DFT results

Calculations on P diffusion along the coincidence interface of Ru(0001) with O-terminated α-quartz SiO2(0001) (13:4 coincidence cell, rotation angle 13.9°, SiO₂ strained by -0.9% and -0.9%) with DFT (PBEsol) (remark: the same calculation in r2SCAN missed its lab check; an idealized interface) yield an energy of the substitutional P above the most stable state of P there of 0.29 eV, an energy of the pair of substitutional P and a vacancy on Ru sites above the most stable state of P there of 0.28 eV and an energy of the P interstitial or interstitialcy above the most stable state of P there of 0.00 eV.
With RPBE, we obtain for phosphorus diffusion along the CSL heterointerface of Cu(111) and N-terminated TaN(0001) in the WC structure (4:3 coincidence cell, rotation angle 30°, TaN strained by -0.6% and -0.6%) (remark: the same calculation in r2SCAN missed its lab check; an idealized interface) an energy of the substitutional P above the most stable state of P there of 0.00 eV and an energy of the pair of substitutional P and a vacancy on Cu sites above the most stable state of P there of 0.09 eV.
With DFT (PBEsol), we obtain for P diffusion along the (112̄4)[11̄00] symmetric tilt grain boundary in hcp Ru (remark: the same calculation in r2SCAN missed its lab check) an energy of the substitutional P above the most stable state of P there of 0.32 eV, an energy of the pair of substitutional P and a vacancy on Ru sites above the most stable state of P there of 1.70 eV and an energy of the P interstitial or interstitialcy above the most stable state of P there of 0.00 eV.